At the PBEsol ΔSCF on r2SCAN+rVV10 geometries level, an Al atom (bonded to 2 C and Cl, and to N of the surface) of intact adsorbed AlMe2Cl on NH₂/NH₃-terminated AlN(0001) (3:1, one adsorbate on each top Al atom) (surface concentration Γ = 1.00 nm⁻²) (remark: its lab check passed, but had no case like this; the slab has an unscreened polarization field; the slab's own field lowers the top's lines by roughly 0.55 eV against the substrate's; its calibration, in a metal, may not carry over) shows an Al 2p3/2 binding energy (referenced to the vacuum level of the adsorbate-free surface, calibrated to one measured line) of 76.99 eV. At the ωB97M-V/SMD//B3LYP-D4 level, the reaction of F⁻ with the GeH(GeH₃)₂–H cluster model of Ge that breaks the Ge–H bond in water (1 further explicit water, etchant at 1 mol/L, direct path with no adduct) (remark: this method missed its lab check; with so few waters the separated reactants lie too high, so the etchant seems too reactive) shows a Gibbs energy change ΔG for forming the prereaction complex from the separated reactants at 25 °C of 25.3 kJ mol⁻¹, a ΔG(separated reactants → TS) at 25 °C for Ge–H rupture accompanied by Ge–F formation and H transfer of 149.4 kJ mol⁻¹ and a ΔG of the product complex vs. separated reactants (25 °C) of 28.8 kJ mol⁻¹. According to r2SCAN+rVV10//rev-vdW-DF2, the reaction Ti(CH3)Cl3* + H* → Ti(CH3)Cl2* + HCl* on Al-terminated γ-TiAl(110) (remark: the same calculation in rev-vdW-DF2 missed its lab check; the energy of spin polarization is rev-vdW-DF2's; the slab's lower magnetic state isn't used) has an E_TS − E_IS, with the reactants adsorbed separately as the initial state of 2.43 eV. At the r2SCAN+rVV10 with HSE06 band edges level, Alᵢ in α-germanium(II) telluride (No. 160) (remark: a lower state may be missing; such peaks were too low in GaN; this method missed its lab check on levels) shows an emission maximum assuming radiative hole capture by a center of charge +2 of 0.23 eV. At the RPBE level, CrB-type CaSi (Cmcm) (remark: not checked against measurements) shows a squared Drude plasma frequency (ħω_p)² along a of 8.18 eV², a square of the intraband plasma energy along the b axis of 4.30 eV² and a squared Drude plasma frequency (ħω_p)² along c of 12.0 eV². At the harmonic transition-state theory on rev-vdW-DF2 level, the Langmuir–Hinshelwood step NH₂* + O* → NH* + OH* on the Ni-terminated (100) face of δ-Ni₂Si (lattice parameters b < a < c) (remark: this method missed its lab check on barriers) shows a 300 °C reverse rate constant per site at unit coverages, log10(k/s⁻¹) of 10.8. According to r2SCAN+rVV10, wurtzite Al0.67Sc0.33N with Zn on 6.25% of the cation sites and compensating vacancies on 2.08% of the N sites (stress-free, one quasi-random Al29Sc16Zn3N47 cell) has a mean Born effective charge of N, ⊥ c of -2.75 e and a mean Z*_33 of N (3 ∥ c) of -2.92 e. According to rev-vdW-DF2//r2SCAN+rVV10, the reaction [C5H7O2]* + HfCpCl3 → Cl* + [C5H7O2]Hf(C5H5)Cl2* (HfCpCl3 = trichloro(cyclopentadienyl)hafnium) at a full inhibitor layer of acetylacetone (enol) (bound by Hacac → C5H7O2* + ½ H2; 2.7 per nm²) on W (110), bare (lateral cell area: 1.48 nm²) (remark: not checked against measurements) has an energy change of reaction from isolated reactants to adsorbed products of 0.19 eV. At the PBEsol on r2SCAN+rVV10 geometries level, a free-standing β-Ga₂O₃ (2̄01) slab (C2/m phase) with 6 cation layers (indexed with a = 12.2 Å, b = 3.0 Å, c = 5.8 Å, (2×1) slab, each surface with 4 adsorbed HF per 45 Å²) (remark: not checked against measurements) shows an E_surf (mean of both faces, relative to the crystal and free HF at 0 K) of -0.86 J m⁻², an energy relative to the bulk β (C2/m) phase and free HF at 0 K of -199.7 meV per cation and a reaction energy per HF taken up by the bare film (negative if exothermic) of -1.239 eV. According to r2SCAN, an ordered alloy with As on 1 of 8 Si sites in Si (Fd-3m) (neutral Si7As cell of symmetry P-43m, in shear on (111) along [11-2], other stresses relaxed) has a change in volume when sheared to 21% strain of -1.4 %, a change in volume when sheared to 24.5% strain of -2.0 %, a change in volume when sheared to 28% strain of -2.7 %, a change in volume when sheared to 31.5% strain of -3.4 %, a change in volume when sheared to 35% strain of -4.1 % and a change in volume when sheared to 38.5% strain of -5.1 %. According to ωB97X-D3(BJ), gaseous W(CO)2(PH3) (name: dicarbonyl(phosphine)tungsten) has a stockholder (Hirshfeld) charge on W of 0.31 e, a Hirshfeld charge on each CO ligand of -0.22 e and a sum of Hirshfeld atomic charges over the phosphine ligand of 0.14 e. According to TASK, a near-interface N dangling bond back-bonded to three Ga for SiO₂ on polar Al₀.₂₅Ga₀.₇₅N faces (N-face Al₀.₂₅Ga₀.₇₅N(0001̄)/SiO₂, interface no. 2, 1.1 Å on the Al₀.₂₅Ga₀.₇₅N side) (remark: one site in one model; the same calculation in HSE06 failed its lab check on Si and SiC) has an E_t − E_v (0/-1), Al₀.₂₅Ga₀.₇₅N of 1.45 eV.